DFT results

GFN1-xTB (tight binding) run on WMoS3Se in Cm, biaxially strained by +3% in the (100) plane, cell otherwise fixed (remark: doubtful: it relaxed to a cell whose proportions differ from the given one's by over 8%) finished: hole eff. mass (directional harmonic avg.) = 0.945 mₑ, ΔE vs. the undeformed cell = 19.53 meV per atom, mean in-plane stress σ_∥ (positive = tensile) = 5.612 GPa